First-principles data

With r²SCAN, we obtain for LiBaSb (P63/mmc) a density of 4.58 g/cm³, an energy above competing phases of -66 meV/atom and a cohesive energy of 3.20 eV/atom. With r²SCAN+U, we obtain for BaO₅Sr₄ (R-3m) a density of 5.25 g/cm³ and an energy above competing phases of 14 meV/atom. With r²SCAN, we obtain for Cs₂F₄O₂Te (I4/mmm) a density of 4.26 g/cm³, an energy above competing phases of -61 meV/atom and a cohesive energy of 3.68 eV/atom. With r²SCAN, we obtain for HfN₄Ti₃ (Pm-3m) a density of 7.76 g/cm³, an energy above competing phases of 37 meV/atom, a cohesive energy of 6.85 eV/atom and a states at Fermi level of 0.41 per eV per atom. Calculations on Ba2GeSe (Cmcm) with r²SCAN+rVV10 yield a density of 5.07 g/cm³, an energy above competing phases of 39 meV/atom, a cohesive energy of 4.33 eV/atom and a states at Fermi level of 0.21 per eV per atom. Calculations on NaGaTe2 (I-42d) with r²SCAN+rVV10 yield a density of 4.39 g/cm³, an energy above competing phases of 19 meV/atom and a cohesive energy of 2.98 eV/atom. With r²SCAN+U, we obtain for F₆NiSr (R-3m) a density of 4.48 g/cm³ and an energy above competing phases of -94 meV/atom. With r²SCAN+rVV10, we obtain for PdRh2Nb4Te12 (C2/m) a density of 7.26 g/cm³, an energy above competing phases of -14 meV/atom, a cohesive energy of 4.39 eV/atom and a states at Fermi level of 0.09 per eV per atom.